Formula  Symmetry  Method  Remark  Formation energy [eV per atom]
tetragonal RhFe2V  I4/mmm  BEEF-vdW  doubtful  -0.11
tetragonal CdNi6Ta  P4/mmm  PET-OMat-S (machine-learned potential)  -  -0.17
monoclinic In2TeSSe  Cc  GGA-PBEsol  -  -0.40
monoclinic TaTl2RbO4  Cm  GGA-PBEsol  -  -1.83
Na3ScCl6  R-3  MACE-MPA-0 (machine-learned potential)  -  -2.05
orthorhombic Au3Ca2Si  Pmm2  vdW-DF-cx  doubtful: it includes the strain energy of another functional's geometry  -0.67
orthorhombic Al9Nb2W  Fmmm  PET-MAD-S 1.6 (machine-learned potential)  -  -0.40
rhombohedral Ga2BaB2O7  R32  GGA-PBEsol  -  -2.36